DFT results

HSE06 predicts that Se-site Pt in free-standing 2H-WSe2 single layer (remark: a charge is only barely stable; such values missed their lab check) has a charge-state transition level (0/-1) referenced to the VBM of 2.01 eV, a charge-state transition level (0/-1) under the CBM of 0.06 eV and an absolute (0/-1) transition level (vacuum level = 0) of -3.46 eV. HISS gives a molybdenum interstitial in monoclinic HfO2 (spin state with total moment 2 μB for defect charge +4 and 1 μB for defect charge +3) (remark: the spin is unsure; an unsure charge correction; this method missed its lab check) a charge-state transition level (+4/+3) referenced to the VBM of 2.44 eV and a charge-state transition level (+4/+3) under the CBM of 4.13 eV. HSE06 gives Zr on La's site in hexagonal La2O3 [P-3m1] (in its lowest form at each charge) (remark: not checked against measurements) a charge-state transition level (+1/-1) referenced to the VBM of 4.80 eV, a pressure coefficient of ε(+1/-1) − EV of 24 meV/GPa and a pressure derivative of the (+1/-1) level depth below the conduction-band minimum of -19 meV/GPa. DD-RSH-CAM predicts that interstitial Zn in AlSb [F-43m] (remark: a lower state may be missing; spin-orbit coupling matters here, and is left out; this method missed its lab check) has a charge-state transition level (+1/0) referenced to the VBM of 0.74 eV and a charge-state transition level (+1/0) under the CBM of 1.05 eV. HSE06 gives a substitutional nitrogen impurity (N_O) in amorphous InGaZnO4 (mean over 6 sites with 1 In + 1 Ga + 1 Zn around the replaced O) (remark: a learned potential made the glass; not checked against measurements, and a related check on crystals missed) a charge-state transition level (+1/-1) referenced to the VBM of 1.60 eV. r2SCAN+rVV10 gives the C adatom defect in free-standing monolayer MoS2 (2H phase) (remark: the same atoms are lower as another defect; such values missed their lab check) a charge-state transition level (0/-1) referenced to the VBM of 2.00 eV, a charge-state transition level (0/-1) under the CBM of -0.23 eV and an absolute (0/-1) transition level (vacuum level = 0) of -4.16 eV. HISS predicts that a zirconium-for-silicon substitution in alpha-quartz SiO2 [#154] (spin state with total moment 0 μB for defect charge 0 and 1 μB for defect charge -1) (remark: the same atoms are lower as another defect; this method missed its lab check) has a charge-state transition level (0/-1) referenced to the VBM of 8.24 eV and a charge-state transition level (0/-1) under the CBM of 0.73 eV. HSE06 gives a technetium-for-aluminum substitution in wurtzite AlN (charge-state-specific ground-state geometry) (remark: not checked against measurements) a charge-state transition level (+2/+1) referenced to the VBM of 1.84 eV, a pressure coefficient of ε(+2/+1) − EV of -4 meV/GPa and a pressure derivative of the (+2/+1) level depth below the conduction-band minimum of 48 meV/GPa. r2SCAN with HSE06 band edges gives a titanium-for-niobium substitution in B-Nb2O5 [#15] (remark: less sure for a partly filled d or f shell; the host's gap is unsure; this method missed its lab check) a charge-state transition level (+3/+2) referenced to the VBM of 1.04 eV, a charge-state transition level (+3/+2) under the CBM of 3.02 eV, a charge-state transition level (+2/-1) referenced to the VBM of 1.11 eV and a charge-state transition level (+2/-1) under the CBM of 2.95 eV. dielectric-dependent range-separated hybrid r2SCAN predicts that Ti atom adsorbed on the surface of a freestanding 1T-SnSe2 monolayer (remark: depends on the cell's size; such values missed their lab check) has a charge-state transition level (+2/+1) referenced to the VBM of 1.00 eV, a charge-state transition level (+2/+1) under the CBM of 1.37 eV and an absolute (+2/+1) transition level (vacuum level = 0) of -6.05 eV. HSE06 gives Zn on As's site in monoclinic As2Se3 [P21/c] (on the 4e site with 3 Se neighbours at a mean 2.42 Å) (remark: a charge may not be stable; not checked against measurements) a charge-state transition level (+1/-1) referenced to the VBM of 0.59 eV and a charge-state transition level (+1/-1) under the CBM of 1.47 eV. HSE06 gives interstitial oxygen in amorphous indium gallium zinc oxide (In:Ga:Zn = 2:1:1) (site relaxing to an O–O peroxide dimer in the 0 charge state, with neighbors Ga at 2.05 Å and In at 2.49 and 2.60 Å on one end, In at 2.15 and 2.21 Å on the other) (remark: a learned potential made the glass; not checked against measurements, and a related check on crystals missed; one site in one model; includes a lasting rearrangement of the glass) a charge-state transition level (0/-2) referenced to the VBM of 1.56 eV. HSE06 predicts that a carbon-for-tungsten substitution in 2H-WS2 [#194] has a charge-state transition level (0/-1) referenced to the VBM of 0.57 eV, a charge-state transition level (0/-1) under the CBM of 1.02 eV, a charge-state transition level (-1/-2) referenced to the VBM of 1.29 eV and a charge-state transition level (-1/-2) under the CBM of 0.30 eV. DD-RSH-CAM gives a manganese interstitial in Si2ON2 [#36] (remark: a lower state may be missing; less sure for a partly filled d or f shell; the host's gap may be too wide; this method missed its lab check) a charge-state transition level (+2/+1) referenced to the VBM of 5.43 eV, a charge-state transition level (+2/+1) under the CBM of 2.68 eV, a charge-state transition level (+1/0) referenced to the VBM of 5.80 eV, a charge-state transition level (+1/0) under the CBM of 2.30 eV, a charge-state transition level (0/-1) referenced to the VBM of 6.17 eV and a charge-state transition level (0/-1) under the CBM of 1.93 eV. HSE06 gives a niobium-for-aluminum substitution in α-Al2O3 (remark: less sure for a partly filled d or f shell; the host's gap may be too narrow) a charge-state transition level (+2/+1) referenced to the VBM of 3.57 eV, a charge-state transition level (+2/+1) under the CBM of 4.54 eV, a charge-state transition level (+1/0) referenced to the VBM of 4.71 eV, a charge-state transition level (+1/0) under the CBM of 3.40 eV, a charge-state transition level (0/-1) referenced to the VBM of 6.16 eV and a charge-state transition level (0/-1) under the CBM of 1.95 eV. DD-r2SCAN predicts that a monovacancy in diamond (C) (spin state with total moment 0 μB for defect charge +2 and 1 μB for defect charge +1) has a charge-state transition level (+2/+1) referenced to the VBM of 0.23 eV and a charge-state transition level (+2/+1) under the CBM of 5.35 eV. r²SCAN predicts that substitutional N on the O site in amorphous In-Zn-O (In:Zn = 5:1) (on O site, pre-defect bond distances 2.07 Å to Zn and 2.16/2.19/2.33 Å to In) (remark: a learned potential made the glass; not checked against measurements, and a related check on crystals missed; one site in one model; includes a lasting rearrangement of the glass) has a charge-state transition level (+1/-1) referenced to the VBM of 0.76 eV. dielectric-dependent range-separated hybrid r2SCAN gives yttrium adatom on free-standing monolayer hexagonal BN (remark: such values missed their lab check) a charge-state transition level (+2/+1) referenced to the VBM of 0.56 eV, an absolute (+2/+1) transition level (vacuum level = 0) of -7.28 eV, a charge-state transition level (+1/0) referenced to the VBM of 3.99 eV and an absolute (+1/0) transition level (vacuum level = 0) of -3.85 eV. dielectric-dependent range-separated hybrid r2SCAN predicts that an adsorbed platinum atom on freestanding single-layer arsenene (β phase) (remark: depends on the cell's size; the same atoms are lower as another defect; such values missed their lab check) has a charge-state transition level (+1/0) referenced to the VBM of 0.21 eV, a charge-state transition level (+1/0) under the CBM of 2.87 eV and an absolute (+1/0) transition level (vacuum level = 0) of -6.08 eV. When ZnO (P63mc) is measured, the defect level below the conduction band is 50 meV (for Ga, donor, Zn site, approximate) and the defect level below the conduction band is 55 meV (for Ga, shallow donor). HSE06 + a hydrogenic model with r2SCAN's band mass predicts that Ga on Zn's site in wurtzite ZnO [P63mc] (remark: the host's gap may be too narrow; this method missed its lab check) has a charge-state transition level (+1/0) referenced to the VBM of 2.51 eV and a charge-state transition level (+1/0) under the CBM of 0.03 eV. DD-r2SCAN predicts that B on Mg's site next to N on O's site in MgO [Fm-3m] (in its lowest form at each charge) (remark: not checked against measurements) has a charge-state transition level (0/-2) referenced to the VBM of 7.52 eV, a pressure coefficient of ε(0/-2) − EV of 40 meV/GPa and a pressure derivative of the (0/-2) level depth below the conduction-band minimum of 25 meV/GPa. HSE06 predicts that Se on Si's site next to a vacancy of Si in diamond cubic Si [Fd-3m] (net spin 2 μB at charge 0 and 1 μB at charge -1) (remark: the spin is unsure) has a charge-state transition level (0/-1) referenced to the VBM of 1.03 eV and a charge-state transition level (0/-1) under the CBM of 0.11 eV. Experimentally, SiC (6H, P63mc) has a defect level below the conduction band of 0.085 eV (for P, donor, shallower of two levels). Experimentally, SiC (phase not stated) has a defect level below the conduction band of 60 meV (for P, donor, hexagonal site). r2SCAN with HSE06 band edges + a hydrogenic model with r2SCAN's band mass gives a phosphorus-for-silicon substitution in 3C-SiC [#216] (remark: this method missed its lab check) a charge-state transition level (+1/0) referenced to the VBM of 2.19 eV and a charge-state transition level (+1/0) under the CBM of 0.04 eV. r2SCAN+rVV10 with HSE06 band edges + a hydrogenic model with r2SCAN's band mass predicts that a lanthanum-for-cadmium substitution in wurtzite CdS [#186] (remark: less sure for a partly filled d or f shell; this method missed its lab check) has a charge-state transition level (+1/0) referenced to the VBM of 2.20 eV and a charge-state transition level (+1/0) under the CBM of 0.03 eV.